First-principles data

ωB97M-V without VV10//ωB97X-D3(BJ) run on gaseous PHBr2, name: dibromophosphine finished: permanent dipole moment = 1.09 D, rotationally averaged electronic polarisability in the static limit = 10.7 Å^3
HSE06 ΔSCF on r2SCAN geometries run on amorphous oxide of In and Ga in the atomic ratio 3:1, In atom (with a share of the trapped electrons; neighbours O at 2.04, 2.10 and 2.13 Å; nearest metal Ga at 2.50 Å; 3.95 Å from the defect) at interstitial H (charge -1; as a hydroxyl; nearest metals Ga at 2.5 Å, Ga at 2.5 Å, In at 2.5 Å, In at 2.6 Å and In at 2.7 Å) (remark: not checked against measurements; a learned potential made the glass; metals trap two of the electrons, and in HSE06 such forms are almost never as stable as charge +1; without the cell's charged background, about 0.2 eV higher per unit of positive charge) finished: ΔEB(In 3d) with respect to the pristine-film In average = -0.35 eV
PBE0-D3(BJ) run on gas-phase reaction SiH2Me2 + HF → SiHMe2F + H2 finished: size of the imaginary frequency along the reaction coordinate at the transition state = 1040 cm⁻¹, transition-state F-H bond length (bond being broken) = 1.225 angstrom, transition-state Si-H bond length (bond being broken) = 1.720 angstrom, TS H-H distance (new bond) = 0.948 angstrom, transition-state Si-F bond length (bond being formed) = 2.005 angstrom
harmonic transition-state theory on r2SCAN+rVV10//rev-vdW-DF2 run on CoF2(ads) → CoF(ads) + F(ads) on CoSi(100) with mixed Co/Si termination (remark: the same calculation in rev-vdW-DF2 missed its lab check on barriers; the energy of spin polarization is rev-vdW-DF2's; no saddle, as the path falls straight to the products; the slab's lower magnetic state isn't used) finished: base-10 logarithm of the forward reaction rate constant in s⁻¹ at 200 °C = 11.4, base-10 logarithm of the forward reaction rate constant in s⁻¹ at 300 °C = 11.6, base-10 logarithm of the forward reaction rate constant in s⁻¹ at 400 °C = 11.8, log10 of the reverse reaction rate per site in s⁻¹ at unit coverages and 300 °C = 7.6
LAK on r2SCAN geometries run on amorphous In-Ga-Zn oxide (In:Ga:Zn = 1:1:2), O atom (bonded to 2 In, 1 Ga and 1 Zn; 3.14 Å from the defect) at an O vacancy holding one H (charge +1; as H on metal; the missing O was bonded to 1 In, 1 Ga and 2 Zn; nearest metals Zn at 1.6 Å, In at 2.0 Å, Ga at 2.5 Å, Zn at 3.1 Å and Zn at 3.3 Å) (remark: such values missed their lab check; a learned potential made the glass; includes a lasting rearrangement of the glass) finished: ¹⁷O quadrupolar coupling constant C_Q = -3.50 MHz
PBEsol ΔSCF on r2SCAN geometries run on rutile SnO2 (space group P42/mnm), Os on Sn's site, charge +2, atom: O with 1 Os at 1.87 Å and 2 Sn at 2.25 Å, 1.9 Å from the defect (remark: such values missed their lab check; less sure, as charge may have moved towards the hole) finished: O 1s core-level shift relative to the perfect crystal = 1.23 eV
detailed balance with unit sticking on r2SCAN+rVV10//rev-vdW-DF2 run on Ti(N(CH3)2)3Cp adsorbed on N/Ti-terminated TiN(100) (remark: the same calculation in rev-vdW-DF2 missed its lab check on binding energies) finished: log10 of the thermal desorption rate constant k_des in s⁻¹ at 200 °C = 7.9, log10 of the thermal desorption rate constant k_des in s⁻¹ at 300 °C = 9.8, log10 of the thermal desorption rate constant k_des in s⁻¹ at 400 °C = 11.1
HSE06 run on diamond cubic Si, substitutional Fe atom, charge -1, 1 unpaired electron (remark: rough, as its electronic state depends on the k-points) finished: Fe–Si interatomic distance (3 closest Si neighbours) = 2.33 angstrom, Fe–Si bond-stretching force constant (3 nearest Si neighbours) = 5.7 eV/Å², Fe–Si distance (4th nearest Si atom) = 2.33 angstrom, spring constant along the line from iron to the 4th closest silicon atom = 6.7 eV/Å²